crystal & symmetry & theory & bulk modulus [GPa] \\
\hline
MgAsTe2Br & C2/m, No. 12 & MACE-MPA-0 (machine-learned potential) & 14 \\